Computed values

## CsKNbSe₂S (C2/m)
r2SCAN+rVV10 results
density of states effective mass for electrons: 1.6 m₀
electron effective density of states (Nc) at room temperature: 5.2e+19 cm^-3
energy separation between the two lowest conduction bands: 0.43 eV
effective mass of a hole (m*h): 3.0 m₀
effective hole mass for density of states calculations: 6.5 m₀
valence band effective density of states Nv at room temperature: 4.2e+20 cm^-3

## C₄H₆Cl₄N₂Te (P1̄)
r2SCAN+rVV10 results
density of states effective mass for electrons: 2.5 m₀
electron effective density of states (Nc) at room temperature: 9.9e+19 cm^-3
energy separation between the two lowest conduction bands: 0.11 eV
effective mass of a hole (m*h): 9.4 m₀
effective hole mass for density of states calculations: 7.4 m₀
valence band effective density of states Nv at room temperature: 5e+20 cm^-3

## Ag₄MgMo₂Te₈O₂₄ (P1)
r2SCAN+U results
density of states effective mass for electrons: 5.0 m₀
electron effective density of states (Nc) at room temperature: 2.8e+20 cm^-3
energy of the next same-spin conduction band above the lowest conduction band: 0.03 eV
energy of the opposite-spin conduction band minimum above the CBM: 0.16 eV
effective mass of a hole (m*h): 19 m₀
effective hole mass for density of states calculations: 7.4 m₀

## MgCr₂O₆ (Amm2)
r2SCAN+U results
density of states effective mass for electrons: 3.2 m₀
electron effective density of states (Nc) at room temperature: 1.4e+20 cm^-3
energy of the next same-spin conduction band above the lowest conduction band: 0.31 eV
energy of the opposite-spin conduction band minimum above the CBM: 0.57 eV
effective mass of a hole (m*h): 8.9 m₀
effective hole mass for density of states calculations: 12 m₀

## Tl3LaCe2Se6 (C2/m)
r2SCAN+rVV10 results
density of states effective mass for electrons: 17 m₀
electron effective density of states (Nc) at room temperature: 1.7e+21 cm^-3
energy of the next same-spin conduction band above the lowest conduction band: 0.00 eV
effective hole mass for density of states calculations: 32 m₀
valence band effective density of states Nv at room temperature: 4.5e+21 cm^-3
splitting between the top valence band and the next same-spin band: 0.63 eV

## ordered Mg₀.₅Hg₀.₅SeO₄ (C2/m)
r²SCAN results
density of states effective mass for electrons: 0.49 m₀
electron effective density of states (Nc) at room temperature: 8.5e+18 cm^-3
energy separation between the two lowest conduction bands: 2.51 eV
effective mass of a hole (m*h): 3.1 m₀
effective hole mass for density of states calculations: 7.3 m₀
valence band effective density of states Nv at room temperature: 4.9e+20 cm^-3

## CsLaCdTe₃ (Cmcm)
r2SCAN+rVV10 results
density of states effective mass for electrons: 1.0 m₀
electron effective density of states (Nc) at room temperature: 2.5e+19 cm^-3
energy separation between the two lowest conduction bands: 0.15 eV
effective mass of a hole (m*h): 0.72 m₀
effective hole mass for density of states calculations: 1.1 m₀
valence band effective density of states Nv at room temperature: 2.8e+19 cm^-3

## double perovskite Mn₂FeSbO₆
r2SCAN+U results
density of states effective mass for electrons: 2.8 m₀
electron effective density of states (Nc) at room temperature: 1.1e+20 cm^-3
energy of the next same-spin conduction band above the lowest conduction band: 0.06 eV
effective mass of a hole (m*h): 11 m₀
effective hole mass for density of states calculations: 7.4 m₀
valence band effective density of states Nv at room temperature: 5e+20 cm^-3

## Na₂LaCeTi₄O₁₂ (C2)
r2SCAN+U results
density of states effective mass for electrons: 2.0 m₀
electron effective density of states (Nc) at room temperature: 7e+19 cm^-3
energy of the next same-spin conduction band above the lowest conduction band: 0.00 eV
energy of the opposite-spin conduction band minimum above the CBM: 0.03 eV
effective mass of a hole (m*h): 40 m₀
effective hole mass for density of states calculations: 10 m₀

## YMo₂SbO₉ (C2/c)
r²SCAN results
density of states effective mass for electrons: 3.4 m₀
electron effective density of states (Nc) at room temperature: 1.5e+20 cm^-3
energy separation between the two lowest conduction bands: 0.03 eV
effective mass of a hole (m*h): 14 m₀
effective hole mass for density of states calculations: 9.1 m₀
valence band effective density of states Nv at room temperature: 6.9e+20 cm^-3

## Sr₂CaSnS₄ (P2/m)
r2SCAN+rVV10 results
density of states effective mass for electrons: 0.66 m₀
electron effective density of states (Nc) at room temperature: 1.3e+19 cm^-3
energy separation between the two lowest conduction bands: 0.01 eV
effective mass of a hole (m*h): 0.71 m₀
effective hole mass for density of states calculations: 0.73 m₀
valence band effective density of states Nv at room temperature: 1.6e+19 cm^-3

## Ca₃Mg₂Fe(CO₃)₆ (P1̄)
r2SCAN+U results
density of states effective mass for electrons: 7.9 m₀
electron effective density of states (Nc) at room temperature: 5.5e+20 cm^-3
energy of the next same-spin conduction band above the lowest conduction band: 0.08 eV
effective hole mass for density of states calculations: 21 m₀
valence band effective density of states Nv at room temperature: 2.5e+21 cm^-3
splitting between the top valence band and the next same-spin band: 1.19 eV